DFT (r2SCAN) gives CaHf3B8 (P6/mmm) a decomposition energy ΔEd (compound minus competing phases) of 28 meV per atom and an electronic density of states at the Fermi level N(EF) of 0.18 per eV per atom.

r2SCAN+rVV10 gives Rb11Ag3O5 (R3m) a decomposition energy ΔEd (compound minus competing phases) of 67 meV per atom and an electronic density of states at the Fermi level N(EF) of 0.12 per eV per atom.